formula	symmetry	functional	remark	formation energy [eV/atom]
monoclinic HfSnPt$_2$S$_8$	P2/m, No. 10	HSE06	doubtful: it includes the strain energy of another functional's geometry	-0.7
hexagonal Ca$_5$MgSe$_6$	P$\bar{6}$2m, No. 189	WC	doubtful: it includes the strain energy of another functional's geometry	-1.8
orthorhombic Cu$_2$PtNiAl$_4$	Imma, No. 74	optPBE-vdW	doubtful: it includes the strain energy of another functional's geometry	-0.5
Ba2GeTe3	P-3m1	PBEsol	-	-1.1
cubic TaAg	Pm$\bar{3}$m, No. 221	OFR2	-	0.6
tetragonal PdCu$_4$	P4$_2$/m, No. 84	r2SCAN	doubtful: it includes the strain energy of another functional's geometry	-0.1
orthorhombic TaWCu$_2$Rh$_2$	Imm2, No. 44	TM	doubtful: it includes the strain energy of another functional's geometry	0.0
monoclinic PbCd$_2$SnSe$_4$	C2, No. 5	r2SCAN	-	-0.6